{"formula": "α-cristobalite SiO2(101) with 4.9 single silanols per nm²", "case": "etch step (*O)3SiF + HF(g) + H2O(g) → (*O)2SiF2 + *OH + H2O(g) (HF breaking the Si-O back bond, with H2O as the proton's relay; biaxially strained by +4%), 1.76 nm² cell", "xc": "transition-state theory on RPBE//r2SCAN+rVV10", "remark": "r2SCAN+rVV10 missed its lab check on barriers", "log10 of the first-order rate constant in s⁻¹ for reaction of the adsorbed reactant at 25 °C": -15.9, "log10 of the first-order rate constant in s⁻¹ for reaction of the adsorbed reactant at 250 °C": -4.1, "log10 of the first-order rate constant in s⁻¹ for reaction of the adsorbed reactant at 600 °C": 2.1}
{"formula": "β-Si3N4(0001) terminated with 6.0 NH2 and 6.0 NH groups per nm²", "case": "reaction Ga-N-H* + SiH2I2 → Ga-N-SiH2I* + HI (next cycle's ligand exchange; following N-H* + GaMe3 → N-GaMe2* + CH4 and then N-GaMe2* + NH3 → N-GaMe(NH2)* + CH4 and then N-GaMe(NH2)* + NH3 → N-Ga(NH2)2* + CH4; the grafted Ga is bonded to one N and one NH2 of the surface), 1.50 nm² cell", "xc": "transition-state theory on HSE06-D3(BJ)//r2SCAN+rVV10", "remark": "r2SCAN+rVV10 missed its lab check on barriers; a higher saddle may lie on the way", "log10 of the first-order rate constant in s⁻¹ for barrier crossing from the adsorbed state at 100 °C": -8.3, "log10 of the first-order rate constant in s⁻¹ for barrier crossing from the adsorbed state at 200 °C": -3.9, "log10 of the first-order rate constant in s⁻¹ for barrier crossing from the adsorbed state at 300 °C": -1.0, "log10 of the first-order rate constant in s⁻¹ for barrier crossing from the adsorbed state at 400 °C": 1.1}
{"formula": "Si(100)-(2×1), with one H on each dimer atom", "case": "reaction Si-H* + AlMe2Cl → Si-Me* + AlHMeCl (ligand's swap with surface hydrogen), 1.18 nm² cell", "xc": "transition-state theory on HSE06-D3(BJ)//r2SCAN+rVV10", "remark": "not checked against measurements", "log10 of the first-order rate constant in s⁻¹ for barrier crossing from the adsorbed state at 300 °C": 1.6, "log10 of the first-order rate constant in s⁻¹ for barrier crossing from the adsorbed state at 400 °C": 3.0}
{"formula": "otherwise clean Ge(001)-2×1", "case": "reaction PHC(CH3)3* → PC(CH3)3* + H* (decomposition of an adsorbed fragment; the group's H moves to a surface Ge atom that is bonded to its site, and its P atom bonds to a surface Ge atom that is bonded to its site) at neighbouring atoms of two dimers in one row (Ge-PHC(CH3)3 and Ge-H), 2.56 nm² cell", "xc": "transition-state theory on RPBE//r2SCAN+rVV10", "remark": "r2SCAN+rVV10 missed its lab check on barriers", "log10 k (k in s⁻¹) at 300 °C": 5.1, "log10 k (k in s⁻¹) at 400 °C": 6.3, "log10 k (k in s⁻¹) at 500 °C": 7.2}